First-principles data

Compound, Symmetry, System, Functional, Calculated largest energy gap near the Fermi level [eV], Calculated energy gap between occupied and unoccupied states [eV]
TiZr2HfO8, I-42m, "Hf_i^{×} center, periodic cell with 24 atoms", LDA, 2.468, 0.237